DFT results

When intermetallic Ba$_{3}$MgZn (Cmcm) is calculated with r²SCAN, the elastic constant (C44) is 9.5 GPa, the elastic constant (C55) is 8.7 GPa and the elastic constant (C66) is 9.5 GPa.
When the potassium lanthanum bismuth oxide K$_{3}$LaBi$_{2}$O$_{6}$ (P$\bar{3}$m1) is calculated with r2SCAN shifted to the HSE06 gap, the onset of direct absorption at 1 per μm is 4.39 eV, the theoretical onset above band gap is 0.22 eV, the onset of direct absorption at 10 per μm is 4.46 eV, the direct absorption at 589 nm is 0.00 per μm and the efficiency of an ideal solar cell 0.5 μm thick by direct absorption is 0.0 %.
We ran r²SCAN on HfNiCuIn (P-3m1) and found that its bulk modulus is 142 GPa.
When VCr2Co5 (I4/mmm) is calculated with r²SCAN, the theoretical band gap is 0.00 eV.
We ran r2SCAN+rVV10 on CN3SO2F3 (P21/c) and found that its energy above hull is 380 meV/atom, its cohesive energy is 4.12 eV/atom and its density is 2.16 g/cm³.
When Ti$_{3}$SiN (Cmcm) is calculated with r²SCAN, the electrons per atom (filled shells, Ti 3d) is 2.9, the band centre from the Fermi level (filled shells, Ti 3d) is -2.13 eV, the electrons per atom (filled shells, Si 3p) is 3.1, the band centre from the Fermi level (filled shells, Si 3p) is -3.17 eV, the electrons per atom (filled shells, N 2p) is 4.1 and the band centre from the Fermi level (filled shells, N 2p) is -5.23 eV.
When the strontium yttrium silver selenide SrYAgSe$_{3}$ (Cmcm) is calculated with r2SCAN+rVV10, the shear modulus is 18.6 GPa, the Young's modulus is 49.9 GPa, the Poisson ratio is 0.34, the density is 5.71 g/cm³, the hydrostatic bulk modulus is 51.7 GPa and the universal anisotropy index is 7.0.
When intermetallic Ba$_{2}$Au$_{3}$AlSn$_{4}$ (P$\bar{4}$m2) is calculated with r²SCAN, the mean interband ε2 from 800 to 2500 nm is 22.
We ran r²SCAN on C$_{5}$H$_{7}$Cl$_{3}$O (P2$_{1}$/c) and found that its r2SCAN gap without the coupling is 3.93 eV.
We ran r2SCAN+rVV10 on C3H4F3NO (P21/c) and found that its field gradient Vzz (O) is -13.7 ×10²¹ V/m², its field gradient's asymmetry (O) is 0.37, its quadrupole coupling size (O) is 8.49 MHz, its highest NQR line (O) is 2.48 MHz, its field gradient Vzz (N) is -6.87 ×10²¹ V/m² and its field gradient's asymmetry (N) is 0.58.
When ordered Rb$_{2}$AgSb$_{0.5}$As$_{0.5}$ (Amm2) is calculated with r2SCAN+rVV10, the field gradient Vzz (Ag) is -20.0 ×10²¹ V/m², the field gradient's asymmetry (Ag) is 0.09, the field gradient Vzz (Sb) is -9.80 ×10²¹ V/m², the field gradient's asymmetry (Sb) is 0.44, the quadrupole coupling size (Sb) is 129 MHz and the highest NQR line (Sb) is 37.3 MHz.
When Ni2GeSe3 (Imm2) is calculated with r²SCAN, the net moment is 0.00 μB per atom.
When the lithium thallium magnesium chloride Li$_{3}$Tl$_{3}$MgCl$_{8}$ (R$\bar{3}$m) is calculated with r2SCAN+rVV10, the field gradient Vzz (Li) is -0.019 ×10²¹ V/m², the field gradient's asymmetry (Li) is 0.91, the quadrupole coupling size (Li) is 0.018 MHz, the highest NQR line (Li) is 0.010 MHz, the field gradient Vzz (Tl) is -11.5 ×10²¹ V/m² and the field gradient's asymmetry (Tl) is 0.07.
We ran r²SCAN on intermetallic PdPt$_{12}$Cu$_{3}$ (P4/mmm) and found that its absorption of a small sphere in water (400 to 700 nm) is 13 μm²/μm³ and its absorption of a small sphere in water (700 to 1350 nm) is 2.2 μm²/μm³.
We ran r2SCAN+U on CuFe$_{2}$(AsO$_{4}$)$_{2}$(OH)$_{2}$ (P$\bar{1}$) and found that its net moment is 0.00 μB per atom.
We ran r²SCAN on intermetallic MgIn (P4/mmm) and found that its unscreened plasma energy of free electrons is 9.61 eV, its least unscreened plasma energy over polarisations is 9.12 eV, its lowest plasmon is 11.56 eV, its plasmonic quality −ε1/ε2 at 633 nm is 0.82, its sunlight absorbed by an opaque piece is 16 % and its daylight through a 10 nm film is 12 %.